DFT results

- Ti₅Si₄ (space group P4₁2₁2, tetragonal), Sb on the Si site (Sb_Si) (site 2 of 2), site fraction 1/16: N12 (remark: doubtful: it includes the strain energy of another functional's geometry) substitution energy 1.14 eV
- ordered InSe₀.₇₅S₀.₂₅, Sb on the Se site (Sb_Se) (site 3 of 3) in a sheet, site fraction 1/12: r2SCAN+D3(BJ) (remark: doubtful) electron affinity 5.55 eV
- La₂Au₃Ag (space group Fmmm, orthorhombic), Hg on the Au site (Hg_Au) (site 1 of 2), site fraction 1/18: HSE06 density of states within about 0.4 eV of the Fermi level 0.604 states/eV per atom
- BaIr₂ (space group P4₃32, cubic), Si on the Ir site (Si_Ir), site fraction 1/16: r2SCAN+SOC density of states within about 0.4 eV of the Fermi level 0.534 states/eV per atom
- Zr3Ti3FeSe2 (space group P31m): r2SCAN+rVV10 volume 17.3 Å³ per atom
- beta-UCdO₄, (010) surface plane, film thickness 7.1 Å: SOGGA calculated smallest direct gap 2.061 eV
- HfCo₂Ga (space group P6₃/mmc, hexagonal): MACE-MPA-0 (machine-learned potential) shear modulus (Hill average) 60.16 GPa, Young's modulus (Hill average) 160.9 GPa, elastic constant C11 252.5 GPa, elastic constant C12 125.0 GPa, elastic constant C13 130.9 GPa, elastic constant C33 209.4 GPa
- VHfTaC₃ (space group I4mm, tetragonal), (100) surface plane, film thickness 9.4 Å: PET-MAD-S 1.6 (machine-learned potential) surface energy 3.43 J/m²
- Ge2Sb4STe7 (space group Cm), neutral Te vacancy (site 2 of 7), 42-atom cell: rVV10 mean outward shift of the defect site's first shell of neighbours -0.312 Å, largest shift of a host atom 0.473 Å
- silver tetrachloroaurate, 2D sheet: PBEsol electron affinity 5.72 eV
- theta-TaN (space group P-6m2): MS1 density of states within about 0.4 eV of the Fermi level 0.046 states/eV per atom
- LiFeHf2O6 (space group R3): PBEsol+DMFT calculated band gap 4.07 eV
- AgGa7 (space group Fm-3m), neutral Ag-on-Ga antisite (next to 2 Ag and 10 Ga), 32-atom cell: PBEsol (remark: doubtful) density of states within about 0.4 eV of the Fermi level 0.359 states/eV per atom
- Sc₂Ag₃ (space group I4/mmm, tetragonal), Cu on the Ag site (Cu_Ag) (next to 9 Ag and 5 Sc), site fraction 1/15: PBEsol substitution energy 0.23 eV
- TaW₄ (space group I4/m, tetragonal): HSE06 calculated band gap 0.00 eV
- AgSn2As3 (space group Cc), (010) surface, 12.8 Å film: HSE06 electron affinity 4.52 eV
- Pb₄SnS₂Se₃ (space group Cm, monoclinic), (010) surface plane, film thickness 8.5 Å: r2SCAN electron affinity 3.27 eV
- YLuO₃ (space group Pnma, orthorhombic): r2SCAN median energy of the optical transitions 9.259 eV
- antiperovskite Ti3AlC, bismuth on the aluminum site, 1/8 substitution: PBEsol density of states within about 0.4 eV of the Fermi level 0.744 states/eV per atom
- Ba2MgO3 (space group C2/c), As substituting for O (site 1 of 4), 1 in 12: r2SCAN (remark: doubtful) net spin moment of the cell 0.500 μB, largest spin moment on one atom 0.213 μB
- CaCuIn (space group P31m, trigonal), neutral missing Cu atom (V_Cu) (next to 3 Ca and 6 In), 27-atom supercell, referenced to the pure elements: PBEsol defect formation energy 0.40 eV
- Hf₃InN₂ (space group P6₃/mmc, hexagonal): LDA density of states within about 0.4 eV of the Fermi level 0.448 states/eV per atom
- TaCo₄Al₅ (space group P4/mmm, tetragonal), (101) surface plane, film thickness 8.3 Å: LDA work function 4.32 eV
- MoRu3Ge4 (space group R3): r2SCAN volume 14.6 Å³ per atom